Simulation summary

- diffusion of the pair of substitutional Ge and a vacancy on Al sites along the Σ3 (112)[1-10] symmetric tilt grain boundary in L12 Al3Sc: r²SCAN (remark: not checked against measurements) ΔE_seg (reference: same defect in bulk Al₃Sc, negative = segregation favored) -0.90 eV